DFT results

transition-state theory on optB88-vdW//r²SCAN+rVV10 predicts that the reaction [C2H3O2]* + Ru(C6H6)(chd) → [C2H3O2]Ru(C6H6)* + chd (Ru(C6H6)(chd) = (benzene)(1,3-cyclohexadiene)ruthenium) at a full inhibitor layer of acetic acid (bound by AcOH + OH* → C2H3O2* + H2O; 0.7 per nm²) on methyl-functionalized amorphous SiO2 (model of SiOCH) with 2.8 Si-CH3/nm² and 1.4 OH/nm² (1.45 nm² surface unit cell, gas-phase pressure of 10 Pa) (remark: not checked against measurements; from a constrained structure, not a true saddle; one patch of a glass that a learned potential made; the products lie above the transition state; the slab may have a lower form; with estimated vibrations) has a log10 of the first-order rate constant for reaction of the adsorbed species, in s⁻¹, at 250 °C of -16.1.